Simulation summary

| Compound | Symmetry | Theory | Result |
|---|---|---|---|
| BaCuNiRh | R3m | r2SCAN | nearest neighbours (Ni–Rh) 2.45 Å; nearest neighbours (Rh–Cu) 2.48 Å; nearest neighbours (Ba–Ni) 2.95 Å |
| CuF7Na3 | Cm | r2SCAN | nearest neighbours (Cu–F) 1.88 Å; nearest neighbours (Na–F) 2.17 Å |